Calculated properties

Q: What does r2SCAN give for IrSiS [P21/c]?
A: The formation energy per atom is -0.72 eV per atom.

Task: estimate the r2SCAN result for Li2BC [R3m].
Answer: formation energy per atom -0.32 eV per atom

Q: What does r2SCAN give for Rb3F5 [P4/mmm]?
A: The formation energy per atom is -2.20 eV per atom.

Q: What does r2SCAN give for AsTe [C2/m]?
A: The formation energy per atom is 0.03 eV per atom.

Task: estimate the r2SCAN result for TaNb3O10 [P1].
Answer: formation energy per atom -2.94 eV per atom

Q: What does PBEsol give for NaIn(OH)4 [P1]?
A: The formation energy per atom is -1.32 eV per atom.

Q: What does r2SCAN give for WSi2N4 [R3m]?
A: The formation energy per atom is -1.11 eV per atom.

Q: What does HSE06 give for RbTlH2S2 [I4/m]?
A: The formation energy per atom is -0.55 eV per atom.

Q: What does r2SCAN give for Hf3Pt4Sb4 [P-43m]?
A: The formation energy per atom is -0.93 eV per atom.

Task: estimate the r²SCAN+rVV10 result for KCu2Sb4 [C2/c] (non-spin-polarized).
Answer: formation energy per atom -0.09 eV per atom

Task: estimate the r²SCAN+D4 result for HfSeS2 [Pm].
Answer: formation energy per atom -1.33 eV per atom

Task: estimate the r²SCAN+U result for Pb2NiMnO6 [R3].
Answer: formation energy per atom -1.33 eV per atom

Task: estimate the r2SCAN result for ZrSb [Cmcm].
Answer: formation energy per atom -0.81 eV per atom

Task: estimate the r2SCAN result for GaPO4 [Pnma].
Answer: formation energy per atom -2.27 eV per atom
Measurements on GaPO4 (trigonal, P3121) find a formation enthalpy of -1413 kJ/mol.

Task: estimate the r2SCAN result for BaInSn [P3m1].
Answer: formation energy per atom -0.67 eV per atom

Q: What does optB86b-vdW give for (NO)(PF6) [R3]?
A: The formation energy per atom is -2.00 eV per atom.